DFT results

Zr_{C} in cubic diamond (C) (charge -1, spin 1/2, about D2d symmetry, nucleus: C with 4 C at 1.51 to 1.54 Å, 5.07 Å from the atom with the most spin, mean of 8 alike) was studied in r²SCAN on HSE06 geometries (remark: in a test radical the isotropic part was over 25% off the all-electron value), where its ¹³C Fermi contact term a equals 5.62 MHz and its axial component b of the carbon-13 hyperfine tensor (A∥ = a + 2b) equals -0.01 MHz.